Computed values

r2SCAN run on hexagonal Mg₂ZnO₃ (space group P6̄m2), +1% biaxial strain in the (0001) plane finished: volume = 11.2 A^3/atom
SevenNet-0+D3(BJ) (machine-learned potential) run on cubic ScNbO₄ (space group F4̄3m) finished: volume = 28.9 A^3/atom
PBEsol run on rhombohedral Zr₄N₃ (space group R3̄m), on the lattice of Ti4N3 finished: calculated band gap = 0.00 eV
r2SCAN run on BaAuZn2Ga (space group Imm2), at 2 GPa finished: lowest zone-center optical phonon frequency (negative if imaginary) = 10.81 cm-1
BEEF-vdW run on Pb2SnSSe2 (space group P-3m1), +2% biaxial strain in the (10-10) plane finished: energy relative to the unstrained structure = 5.531 meV atom⁻¹, average in-plane normal stress (+ tensile, − compressive) = 1.508 GPa
r²SCAN+SOC run on rhombohedral Y₄Ga₂Al (space group R3̄m), on the lattice of Ca4Ga2Al finished: density of states within about 0.2 eV of the Fermi energy = 0.892 states/eV per atom
PBEsol run on orthorhombic NiZnGe (space group Pmmm) finished: lowest zone-center optical phonon frequency (negative if imaginary) = 80.18 cm-1
r2SCAN run on cubic MnRh₂Sb (space group Fm3̄m), on the lattice of MnCo2Sb finished: lowest zone-center optical phonon frequency (negative if imaginary) = 177.1 cm-1
HSE06 run on hexagonal SrTe (space group P6₃/mmc), at 3 GPa finished: lowest zone-center optical phonon frequency (negative if imaginary) = 88.97 cm-1
PET-OMAD-S (machine-learned potential) run on monoclinic SnPbScI₇ (space group Cm) finished: formation energy per atom = -0.99 eV atom⁻¹
PBEsol run on monoclinic MgAs₂ (space group P2₁/m) finished: lowest zone-center optical phonon frequency (negative if imaginary) = 39.56 cm-1
LDA (VWN) run on B2NP (space group Pmn21) (remark: doubtful: the gap is so narrow that the bands may be inverted) finished: me* = 0.71 mₑ
HSE06 run on orthorhombic Cd₄HgS₄Te (space group Imm2), +1% biaxial strain in the (001) plane finished: calculated band gap = 1.14 eV
LDA run on trigonal KNaCu₂Se₂ (space group P3̄m1) (remark: without LO-TO splitting) finished: top zone-centre optical mode = 229 cm-1
PBEsol+DMFT run on orthorhombic CuSiO₃ (space group Pmma), +3% uniaxial strain along [010] (remark: not the ground state) finished: largest screened d-shell local moment in the paramagnetic phase = 0.861 Bohr magnetons, largest instantaneous d-shell magnetic moment = 0.939 Bohr magnetons
HSE06 run on KSeO2Br (space group P21/m) finished: me* = 0.55 mₑ
HSE06 run on foordite SnNb₂O₆, -3% biaxial strain in the (001) plane finished: calculated Eg^dir = 2.495 eV
PBEsol run on Rb4SiCN4 (space group C2/m) (remark: doubtful) finished: hole effective mass mh* harmonically averaged over directions = 3.208 mₑ
PBEsol run on trigonal Ni₂AgGa₂ (space group P3̄m1), on the lattice of Pt2AgGa2 finished: calculated band gap = 0.00 eV
DSH run on rhombohedral Cs₃Cu₃As₂ (space group R3̄m) finished: calculated band gap = 2.60 eV
PBEsol+DMFT run on rhombohedral MgVN₂ (space group R3̄m) finished: largest screened d-shell local moment in the paramagnetic phase = 0.356 Bohr magnetons, largest instantaneous d-shell magnetic moment = 1.657 Bohr magnetons, mass enhancement m*/m = 1.427
LDA run on monoclinic NaTaOCl₄ (space group C2), -1.6% biaxial strain in the (100) plane finished: volume = 20.5 A^3/atom
optB88-vdW run on Sc2NiZn (space group Fm-3m) finished: formation energy per atom = -0.46 eV atom⁻¹
MACE-MPA-0 (machine-learned potential) run on rhombohedral Mg₄ZnS₄Se (space group R3m) finished: formation energy per atom = -1.27 eV atom⁻¹